Simulation summary

Formula	Space group	Case	Theory	Remark	Result
MoTe8VW2	Pmm2	Nb_{W} defect (site 1 of 2), 1 of 4 replaced	rVV10	-	DOS within ~0.4 eV of E_F 0.443 states/eV per atom; spin polarization P close to the Fermi level -7.72 %; net μ_spin per cell 2.209 μB; maximum site-projected spin moment 0.931 μB
Fe4GaTi3	P4/mmm	V_{Fe}^0 defect (8-fold site), 32-atom host supercell	DFT-r2SCAN	doubtful: a label or description may not fit the structure that was computed	DOS within ~0.4 eV of E_F 0.380 states/eV per atom
AlGa2Mn3	P2/m	-	BEEF-vdW	-	DOS within ~0.4 eV of E_F 0.549 states/eV per atom; spin polarization P close to the Fermi level -33.38 %; maximum site-projected spin moment 2.596 μB
Ti2ZnN	P63/mmc	-	r2SCAN+D3(BJ)-ATM	-	DOS within ~0.4 eV of E_F 0.487 states/eV per atom
Co2NiRu	P3m1	Ru_{Co}^0 defect (next to 9 Co and 3 Ni), 36-atom host supercell	DFT-r2SCAN	-	DOS within ~0.4 eV of E_F 1.050 states/eV per atom; spin polarization P close to the Fermi level -28.84 %; maximum site-projected spin moment 1.990 μB
Ni2Rh2Pd	Immm	-	DFT-r2SCAN	-	DOS within ~0.4 eV of E_F 1.253 states/eV per atom; spin polarization P close to the Fermi level -27.99 %; maximum site-projected spin moment 0.964 μB; enthalpy of mixing ΔH_mix from the Immm end members Rh4Pd and Ni4Pd 8.323 meV/atom
Hf5Ge3N	P63/mcm	-	r2SCAN+SOC	-	DOS within ~0.4 eV of E_F 0.370 states/eV per atom
Ru8GeSi7	P4/mmm	-	LAK	-	DOS within ~0.4 eV of E_F 0.142 states/eV per atom
Ni6V7	R-3m	Hf_{V} defect (6-fold site), 1 of 28 replaced	DFT-r2SCAN	-	DOS within ~0.4 eV of E_F 1.181 states/eV per atom
ordered SnS0.75Se0.5Te0.75	P3m1	-	DFT (LDA)	-	DOS within ~0.4 eV of E_F 0.292 states/eV per atom
SrCu2SnSb2	P-3m1	-	vdW-DF-cx	-	DOS within ~0.4 eV of E_F 0.197 states/eV per atom
Pd3Se8	R-3	Ni_{Pd} defect, 1 of 9 replaced	DFT-r2SCAN	-	DOS within ~0.4 eV of E_F 0.553 states/eV per atom